Computed values

As measured, Pt on TiO2 has a Schottky barrier for electrons of 1.5 eV (single crystal, (110) face, in UHV, ideality factor 1, I-V). Within r2SCAN+rVV10 with HSE06 band edges, Pt(111) on TiO2(101) (rutile structure) is found to have an electron barrier of 0.880 eV.

RuSb2(010) covered by ScPt3(100), coincidence cell 2 was studied in r2SCAN+rVV10 with HSE06 band edges (remark: this method failed a lab check: a barrier's change between two metals on one substrate), where its electron barrier equals -0.0835 eV and its hole barrier equals 0.605 eV.

Within r2SCAN+rVV10 with HSE06 band edges, the RuAl(110)/MgO(110) interface is found to have an electron barrier of 2.82 eV.

Ta(110) on ZrO2(101) (tetragonal zirconia structure) was studied in r2SCAN+rVV10 with HSE06 band edges, where its electron barrier equals 1.43 eV.